Simulation summary

VIn2AlO6 (space group R3), neutral O monovacancy (v_O) (site 2 of 2), 40 atoms per supercell; r2SCAN+rVV10; net spin moment of the cell: 8 μB; largest spin moment on one atom: 1.642 μB
RuFeIrSi (space group F-43m), (110) surface, 8.3 Å thick layer; r²SCAN; mean distance to the nearest neighbour: 2.495 Å; distance between the film's outermost nuclei: 6.540 Å; shortest distance between two atoms: 2.433 Å
In2GaAlAs4 (space group Pm), P at the As position (P_As) (next to 1 Ga and 3 In), on 1 of 16 sublattice sites; HSE06; substitution energy: -0.1 eV
RuNi2Cu2Al5 (space group Amm2); SevenNet-l3i5 (machine-learned potential); formation energy: -0.5 eV per atom
YbPb3 (space group Pm-3m), (111) surface, 11.1 Å thick layer; r²SCAN (remark: doubtful); density of states within about 0.2 eV of the Fermi level: 0.607 states/eV per atom
Co3Ni (space group P6_3/mmc), (10-10) surface, 8.5 Å thick layer; HSE06 (remark: doubtful: the cells may be in different spin or electronic states, so their differences needn't come from the stated change); work function: 4.8 eV
spinel Mg2VO4, Ga at the Mg position (Ga_Mg), on 1 of 8 sublattice sites; PBEsol; density of states within about 0.4 eV of the Fermi level: 0.358 states/eV per atom; spin polarisation near the Fermi level: 99.86 %; net spin moment of the cell: 5 μB; largest spin moment on one atom: 1.062 μB
SrPdAl3, (100)-oriented film, thickness ~13 Å, Sn replacing the outermost Al atoms; r²SCAN; density of states within about 0.2 eV of the Fermi level: 0.438 states/eV per atom
Y6Rh5Cu (space group Cmmm), (010) surface, 7.2 Å thick layer; PBEsol+DMFT; calculated band gap: 0.0 eV
PdNiAu2Sn6 (space group P21/c), (010) surface, 9.6 Å film; r²SCAN; calculated band gap: 0.0 eV
PtCuAl3 (space group P3m1), (11-20) surface, 6.3 Å thick layer; PBEsol; work function: 4.6 eV
aluminate sodalite Cd4Al6O12S, neutral Cd on the Al site (Cd_Al), vs. pure elements, 46 atoms/cell; MS1 (remark: doubtful: it includes the strain energy of another functional's geometry); formation energy: 8.6 eV
Rb2NiBr5 (space group I4mm), (100) surface, 7.4 Å thick layer; HSE06; largest spin moment on one atom: 1.133 μB
TaWMo3 (space group Cm), (010) surface, 6.7 Å film; PBEsol; surface energy: 3.3 J/m²
Cu5Al4 (space group I4/mmm); BEEF-vdW (remark: doubtful: it includes the strain energy of another functional's geometry); formation energy: -0.1 eV per atom
PbSnSTe (space group P1), Bi at the Te position (Bi_Te) (next to 2 Pb and 4 Sn), on 1 of 8 sublattice sites; PBEsol; calculated gap between filled and empty levels: 0.000 eV
Hf5TiZr2O2 (space group I4/mmm); HSE06 (remark: doubtful: it includes the strain energy of another functional's geometry); energy of mixing from Hf3ZrO and Ti3ZrO in the Pm-3m structure: 11.42 meV/atom
SrVZnF6 (space group P312), (11-20) surface, 10.8 Å film; HISS; net magnetic moment: 0.3 μB per atom
Y2ScGa9 (space group P4/mmm), Tb at the Y position (Tb_Y), on 1 of 4 sublattice sites; PBEsol; lattice constant a: 4.149 Å; lattice constant c: 12.48 Å; mean distance from the doped site to its 12 nearest neighbours: 2.951 Å; change in volume per atom: -0.386 %
zircon-type ScVO4, Ta at the Sc position (Ta_Sc), on 1 of 6 sublattice sites; PBEsol (remark: doubtful: the moment doesn't fit the electron count, so bands are partly filled on this k-mesh); net spin moment of the cell: 1.185 μB; largest spin moment on one atom: 0.285 μB
Ti6CN (space group P-31c), neutral C vacancy, 48-atom cell, from the pure elements; SevenNet-0 (machine-learned potential); formation energy: 2.2 eV
K2ScTlCl6 (space group R3), Sr substituting for K (site 1 of 2), 1 in 8; r²SCAN; net spin moment of the cell: 1 μB; largest spin moment on one atom: 0.231 μB
Sc2Nb2Fe2SiGe3 (space group Cm); HISS+SOC; calculated band gap: 0.0 eV
MgCd4Se5 (space group I-4); r²SCAN; hole mass (harmonic mean over directions): 0.315 m_e
CaMnOS (space group Cmc2_1), (100) surface, 3.7 Å thick layer; r²SCAN (remark: not the ground state); largest spin moment on one atom: 3.968 μB
BaV2F12 (space group P1); HISS; calculated smallest direct gap: 5.818 eV
RbAu2AsS4 (space group I222), (001) surface, 8.6 Å film; HISS; calculated smallest direct gap: 3.305 eV
CaI2 (space group R-3m), neutral I monovacancy (V_I), 36-atom simulation cell, I-rich chemical potentials; PET-OMat-S+D3(BJ) (machine-learned potential); formation energy: 3.6 eV
RbLi2F3 (space group Immm); LDA; calculated smallest direct gap: 6.983 eV
rhombohedral LaNiO3; SOGGA; density of states within about 0.4 eV of the Fermi level: 0.398 states/eV per atom; spin polarisation near the Fermi level: -10.86 %; largest spin moment on one atom: 0.188 μB
Ti4Co3Pd (space group R-3m); r²SCAN; calculated band gap: 0.0 eV
TaNbMo2 (space group Cmm2); rev-vdW-DF2 (remark: doubtful: it includes the strain energy of another functional's geometry); formation energy: -0.1 eV per atom